DFT results

Crystal, Symmetry, System, Theory, Remark, WF [eV]
Y3Co2(10-11) slab, "P-3m1, No. 164", 9.8 Å thick film, MS-B86bl, -, 2.78
Ca3Ag2Ge4(0 1 0) slab, "C2/m, No. 12", 6.5 Å thick film, LDA, -, 4.01
BaAu2Ga2, I4/mmm, "(100) surface, 4.5 Å film", HSE06, -, 3.57
Hf3Se2, -, "neutral Hf vacancy defect (10-fold site) in a sheet, 20-atom simulation cell", HSE06, -, 4.31
dinickel boride(0 0 1) slab, "Pnma, No. 62", 6.2 Å thick film, HSE06, -, 4.84
Y3RhNi(1 1 0) slab, "P21/m, No. 11", 13.7 Å thick film, PBEsol, -, 2.96
Nb7Fe6(10-11) slab, "R-3m, No. 166", 12.6 Å thick film, PBEsol, -, 4.21
IrPtNi3Al5(1 1 0) slab, "P4mm, No. 99", 8.2 Å thick film, PBEsol, -, 4.87
MgScNi(0 0 1) slab, "Cmcm, No. 63", 7.5 Å thick film, HSE06, -, 3.61
Pt4Ag, -, "thin film exposing the (101) face, ~10 Å thick ({531} of the parent cubic lattice)", LDA, -, 5.54
Y2MnGa3(10-10) slab, "P63/mmc, No. 194", 4.8 Å thick film, r²SCAN+rVV10, -, 3.16
Sc5Si3(1 0 1) slab, "I4/mcm, No. 140", 7.1 Å thick film, r2SCAN, -, 3.47
Ta6Ru5Rh, -, "thin film exposing the (100) face, ~12 Å thick ({110} of the parent tetragonal lattice), outermost Ru replaced by Co", PBEsol, -, 4.26
V3Cr(1 1 0) slab, "P4/mmm, No. 123", 8.2 Å thick film, SG4, -, 4.71
FeCoAl2(1 1 0) slab, "Fm-3m, No. 225", 6.0 Å thick film, HISS, doubtful, 4.36
Zr4PtSi(1 0 1) slab, "P4/mcc, No. 124", 4.2 Å thick film, HSE12, -, 3.70
Ba2Pt6GaAs(11-20) slab, "R-3m, No. 166", 13.4 Å thick film, r²SCAN+SOC, -, 4.24
HfPdCuGa(1 1 0) slab, "F-43m, No. 216", 6.6 Å thick film, r²SCAN+SOC, -, 4.29
Mg3La4Ge(1 1 0) slab, "P4/mmm, No. 123", 11.1 Å thick film, r2SCAN, -, 3.16
RhIn2, Fm-3m, "(111) surface, 10.9 Å film", LDA+SOC, -, 4.37
PdAsO4(1 1 0) slab, "I41md, No. 109", 4.6 Å thick film, LDA, -, 7.51
Ti3V, -, "(110) film, about 11 Å thick, with Hf for the outermost Ti", PBEsol, -, 3.21
Nb2Ru3In(1 1 0) slab, "P4/mmm, No. 123", 4.5 Å thick film, PBEsol, -, 4.60
V2MoAu(1 1 0) slab, "P4/mmm, No. 123", 11.0 Å thick film, HISS, -, 4.51